First-principles data

Crystal; Case; Theory; WBI(Sn–N_amine); Bond order between tin and coordinated OH⁻ from Wiberg analysis; min. Sn–O(aqua) Wiberg bond order (WBO); Largest Wiberg index between tin and any aqua ligand
aqueous [Sn(C2H9N2)(OH)(H2O)3]²⁺; "roughly square pyramidal, singlet, ligand bound by 1 amine N, protonated at amine N; ligand, in any protonation state: ethylenediamine"; ωB97M-V/SMD//B3LYP-D4 with no outer waters; 0.40; 0.60; 0.12; 0.22